When AgTeSeCl (space group P2_1/c) is calculated with r2SCAN+rVV10, the first-neighbor distance r(Ag–Cl) is 2.55 angstrom and the first-neighbor distance r(Te–Se) is 2.57 angstrom.
We ran r2SCAN+rVV10 on La3InSb (space group Fmmm) and found that its nearest-neighbour In–In distance is 2.88 angstrom, its nearest-neighbour La–La distance is 3.25 angstrom and its first-neighbor distance r(La–Sb) is 3.29 angstrom.
When Hf5ZrRu6 (space group Cmmm) is calculated with r2SCAN, the first-neighbor distance r(Hf–Ru) is 2.79 angstrom and the first-neighbor distance r(Zr–Ru) is 2.81 angstrom.
When SrAl2Te4 (space group I422) is calculated with r2SCAN+rVV10, the first-neighbor distance r(Al–Te) is 2.63 angstrom and the first-neighbor distance r(Sr–Te) is 3.50 angstrom.